Au1 Pd2 in I4/mmm, no. 139, neutral antisite gold on the palladium sublattice, 27-atom host supercell, Pd-rich regime by DFT (LDA) (remark: doubtful: it includes the strain energy of another functional's geometry) → formation enthalpy -0.19 eV